Within ωB97M-V//ωB97X-D3(BJ), the gas-phase ion-pair formation e⁻ + RhCp(CO)(CNMe) → Rh(CO)(CNMe)⁺ + Cp⁻ + e⁻ (CNMe: methyl isocyanide) (remark: not checked against measurements; a ground state's spin is unsure) is found to have a thermodynamic threshold energy at 0 K of 8.44 eV.

CH3 adsorbed on Al/Sc-terminated Al3Sc(111) was studied in detailed balance with unit sticking on optB88-vdW//rev-vdW-DF2 (remark: the same calculation in rev-vdW-DF2 missed its lab check on binding energies), where its log10 of the desorption rate constant in s⁻¹ at 200 °C equals -5.4, its log10 of the desorption rate constant in s⁻¹ at 300 °C equals -1.6 and its log10 of the desorption rate constant in s⁻¹ at 400 °C equals 1.0.

aqueous [MnCl(H2O)5]²⁺ (octahedral, quintet) was studied in ωB97M-V/SMD//B3LYP-D4 with no outer waters, where its highest occupied orbital eigenvalue εH equals -11.300 eV, its ε_LUMO (orbital may be diffuse) equals -2.809 eV, its continuum solvation free energy ΔG_solv equals -994.9 kJ/mol and its dipole moment about the center of mass equals 15.76 D.

the (111)[11̄0] symmetrical tilt grain boundary in TiO₂ with the rutile structure was studied in HSE06 (remark: from thin grains and few k-points, so it can be tenths of an eV off; the two grains' band edges are offset, which narrows the gap; may depend on the cell's size), where its calculated energy gap equals 3.33 eV, its highest occupied level minus bulk valence band maximum equals -0.14 eV and its lowest unoccupied state relative to the bulk CB minimum equals 0.08 eV.

a free-standing (01-11) film of 6 cation layers cut from hexagonal (P-3m1) La2O3 (3.9 × 3.9 × 6.1 Å cell setting, 2×1 lateral supercell, uptake of 3 H₂O per 55 Å² of each surface) was studied in one-shot HSE06 on r²SCAN+rVV10 orbitals and geometries (remark: this method missed its lab check; sensitive to the arrangement of H; the k-mesh can miss a band edge), where its E_vac − E_VBM(bulk) averaged over both surfaces equals 6.23 eV.

Within r²SCAN+rVV10, HCl on trimethylsilylated α-cristobalite SiO₂(101) (2.4 OSiMe3 and 2.4 OH per nm²) (not dissociated, surface concentration 0.61E14 cm-2) (remark: distant slab atoms move, so it may depend on the cell's size; one of several forms of this termination) is found to have a net atoms-in-molecules (Bader) charge on the adsorbate of -0.01 e and a vacuum-level change caused by the adsorbate of 0.10 eV.

Within scalar-relativistic r²SCAN, a two-atom system of uncharged Se and Ir in free space (lowest-energy electronic solution found, classical scattering integral over the repulsive part of the pair potential, Ir impact on Se at rest, energy as E_lab) (remark: not checked against measurements) is found to have a nuclear stopping cross-section Sn(E) at E = 343 eV of 668 eV Å², a nuclear stopping cross-section Sn(E) at E = 1030 eV of 1330 eV Å², a nuclear stopping cross-section Sn(E) at E = 3434 eV of 2530 eV Å² and a nuclear stopping cross-section Sn(E) at E = 10302 eV of 4210 eV Å².

Within r2SCAN, an O atom (bonded to 2 In, 1 Ga and 1 Zn; 2.36 Å from the defect) at interstitial H (charge -1; as H on metal; nearest metals In at 1.8 Å, In at 2.1 Å, Zn at 2.2 Å, Zn at 2.8 Å and Ga at 3.0 Å) in amorphous In-Ga-Zn oxide (In:Ga:Zn = 4:1:1) (remark: not checked against measurements; a learned potential made the glass; the structure isn't a minimum in HSE06; usually not the lowest form at this charge; without the cell's charged background, about 0.2 eV higher per unit of positive charge; with the core hole its sign may differ) is found to have an O 1s BE shift (initial state only) vs. mean O BE of the defect-free film of 0.14 eV and a ΔEB(O 1s, initial state) with respect to the same site in the defect-free cell of -0.03 eV.

Within rev-vdW-DF2//r²SCAN+rVV10, the reaction Mo(PhEt)* + H2 → Mo(H2)* + PhEt (with further changes of bonds, with the co-reactant's H-H bond parted) on amorphous Si3N4 with 4.3 NH2 and 4.3 NH per nm², carrying the product of Mo(PhEt)2 → Mo(PhEt)* + PhEt (in-plane cell area 1.16 nm²) (remark: not checked against measurements; a lower path may exist; its edge-sharing tetrahedra may be unusually reactive; one patch of a glass that a learned potential made; other bonds change too; the precursor's own reaction is doubtful; the saddle covers only part of the step; the slab has a lower form) is found to have an activation energy from the adsorbed state of 1.55 eV and an energy of the transition state with respect to the separated reactants of 1.43 eV.

Within r²SCAN+rVV10//rev-vdW-DF2, IrCl(CO)₃* + AlH₂* → Ir(CO)₃* + AlH₂Cl* on Ir(111) (remark: the same calculation in rev-vdW-DF2 missed its lab check; a bond is so stretched that an adsorbate may be little more than its pieces) is found to have an activation energy relative to the separately adsorbed reactants of 0.40 eV.

Hf-site Co (Co_Hf) in monoclinic HfO₂ (charge -2, spin 3/2, about C1 symmetry, nucleus: O with 3 Hf at 2.10 to 2.19 Å and 1 Co at 2.22 Å, 2.22 Å from the atom with the most spin) was studied in r²SCAN on HSE06 geometries (remark: in a test radical the isotropic part was over 25% off the all-electron value), where its isotropic ¹⁷O HFCC equals -10.9 MHz and its ¹⁷O dipolar hyperfine coupling T (A∥ = a_iso + 2T) equals -2.34 MHz.

Within rev-vdW-DF2 on r²SCAN+rVV10 geometries, the reaction Si-C + NH3 → Si-NH2 + H-C of one molecule with one Si-C bond in amorphous hydrogenated silicon carbonitride (a-SiCN:H) containing 39 at.% hydrogen (Si₃₆N₂₂C₂₈H₅₄ model) (one typical site, d(Si–C) = 1.85 Å, ∠Si–C–X = 106°, 110° and 116° to this bond, attacked Si coordination 1 H + 1 N + 2 C, leaving C coordination 1 H + 3 Si) (remark: the same calculation in r2SCAN+rVV10 missed its lab check on reaction energies; the glass is a bond-switching model) is found to have a ΔEr with respect to the isolated gas molecule and the empty glass host (exothermic if < 0) of 1.12 eV.

Within ωB97M-V/SMD//B3LYP-D4, the second intermediate in the aqueous cleavage of the Ge-H bond of Ge(GeH3)F2-H (a cluster model of germanium) by F⁻ (3 further explicit waters, etchant at 1 mol/L, associative path; at this point: adduct) is found to have a Ge(central)–H(leaving) Wiberg index of 0.83, a net atomic charge of the germanium centre from intrinsic atomic orbitals of 1.19 e, an IAO partial charge of the leaving hydrogen atom of -0.20 e and a WBI of the newly formed Ge–O bond of 0.28.

Ni on Si's site in 4H-SiC in P63mc (on the 2b site with 4 C neighbours at a mean 1.89 Å) was studied in HSE06 (remark: this method missed its lab check on levels), where its emission FWHM at 300 K for hole capture in charge state -2 equals 0.40 eV.

Within r2SCAN, wurtzite Zn0.67Mg0.33O with Ge on 2.08% of the cation sites and compensating vacancies on 2.08% of the cation sites (stress-free, one quasi-random Zn30Mg16GeO48 cell) (remark: not checked against measurements) is found to have a unit-cell parameter a of 3.253 angstrom and a unit-cell edge c of 5.169 angstrom.

The (100) surface plane of Mo₃Si in Pm3̄n (outer planes as cut: Mo2Si/Mo/Mo2Si/Mo at depths of 0.0/1.2/2.4/3.7 Å) was studied in r²SCAN+rVV10//rev-vdW-DF2 (remark: not checked against measurements), where its vacuum work function equals 4.70 eV.

An O atom (bonded to 2 In and 1 Ga; 3.93 Å from the defect) at an O vacancy holding one H (charge +1; as H on metal; the missing O was bonded to 1 In and 3 Zn; nearest metals Zn at 1.9 Å, Zn at 1.9 Å, Zn at 2.3 Å, In at 2.4 Å and Ga at 3.6 Å) in InGaZnO₄ quenched into the amorphous state at 270 K ps⁻¹ was studied in r2SCAN (remark: such values missed their lab check; a learned potential made the glass), where its ¹⁷O QCC (C_Q) equals 5.00 MHz and its quadrupolar asymmetry equals 0.43.

the gas-phase dissociation SiH2(SMe2) → SiH2 + Me2S was studied in B2GP-PLYP-D3(BJ)//ωB97X-D3(BJ) (remark: not checked against measurements), where its dissociation energy at 0 K equals 1.15 eV.

The reaction O-H* + Ru(chd)(CO)3 → O-Ru(CO)3(chd·H)* (Ru(chd)(CO)3 = tricarbonyl(1,3-cyclohexadiene)ruthenium) on TiN(111) capped by 1 ML O in the next-layer N positions, with one in three O bearing H (in-plane cell area 0.93 nm²) was studied in r²SCAN+rVV10, where its Bader partial charge on the reacting O atom in the transition-state structure equals -1.29 e, its Bader partial charge on the reacting H atom in the transition-state structure equals 0.41 e, its Bader partial charge on the reacting Ru atom in the transition-state structure equals 0.92 e and its Bader partial charge on the reacting C atom in the transition-state structure equals -0.30 e.

Be-site Zn (Zn_Be) in bromellite (BeO) (charge state -2) was studied in r2SCAN, where its Zn–O distance to the 2 nearest O neighbors equals 1.98 angstrom, its radial force constant kr between Zn and each of its 2 nearest O neighbours equals 7.6 eV/Å², its distance between Zn and its 3rd closest O neighbor equals 2.09 angstrom, its Zn–O stretching force constant for the 3rd nearest O atom equals 4.5 eV/Å², its minimum zinc–beryllium separation r_min equals 2.12 angstrom and its bond-stretching force constant k between Zn and its nearest Be neighbor equals 7.1 eV/Å².

the reaction Rh(cod)(Cp)* → Rh(cod)* + (Cp)* on Rh(111) precovered with 3.8 NH per nm² (1.57 nm² cell, cod: 1,5-cyclooctadiene) was studied in harmonic transition-state theory on RPBE//rev-vdW-DF2 (remark: any barrier to entering the layer is left out; only an estimate, as no saddle converged; may be too fast, as any rise to the separated fragments isn't counted), where its common logarithm of the reaction probability per surface collision from the gas phase at 300 °C, layer blocking not included equals -17.4.

Within ωB97M-V//ωB97X-D3(BJ), the gas-phase dissociation HNsBu2⁺ → CH3CH2CHNHCH(CH3)CH2CH3 + CH3⁺ (parent molecule: di-sec-butylamine) (remark: not checked against measurements) is found to have a 0 K dissociation energy of 5.54 eV.

Within PBEsol, the Σ73 (981)[-111] symmetric tilt grain boundary in fcc Al (remark: not checked against measurements; a lower structure may exist; the work of separation may be too high; may not be converged; may depend on the cell's size) is found to have a W_sep of 1.98 J/m^2.

Within r2SCAN, interstitial C diffusion in monoclinic Ga₂O₃ (path: the lowest for long-range travel along one line, charge 0) (remark: not checked against measurements) is found to have an activation energy for migration of 1.83 eV, a ΔVm (> 0 if the migration barrier rises under compression) of 2.3 Å^3, a dE_m/dε for in-plane biaxial strain, (001) plane (ε > 0 in tension) of 4 meV/% and a strain derivative of the migration barrier for uniaxial stress along [100] (tensile strain positive) of 61 meV/%.